When AgRhGeS4 (Imma, #74) is calculated with HSE06 + SOC, the σ/τ (undoped, 900 K) is 0.00070 ×10¹⁸ per Ω m s.
When Ba2Cu2O5 (Pna21, #33) is calculated with r2SCAN + SOC (remark: The undoped crystal's own electrons and holes change the coefficient by 10 μV/K or more up to 10¹⁹ per cm³ at 900 K, and the second set's often at heavier doping and lower temperature too. Those values, of which some even have their sign reversed, hang on the gap, and on giving electrons and holes the same relaxation time. r2SCAN usually makes a gap too narrow; The holes are so heavy that they may hop rather than move in bands, which the calculation assumes), the σ/τ (undoped, 600 K) is 3.7e-05 ×10¹⁸ per Ω m s.